Computed values

monoclinic hafnium(IV) oxide [P2_1/c], tungsten–calcium complex (W_{Hf}–Ca_{Hf}), ground-state configuration in each charge state
functional: DD-r2SCAN
remark: the supercell may bias an open shell's anisotropy; not checked against measurements
lowest principal value of the elastic dipole (positive if it expands the crystal) (charge -2, Fermi level at the valence band top): 4.6 eV
middle principal value of the elastic dipole (positive if it expands the crystal) (charge -2, Fermi level at the valence band top): 6.2 eV
highest principal value of the elastic dipole (positive if it expands the crystal) (charge -2, Fermi level at the valence band top): 16.0 eV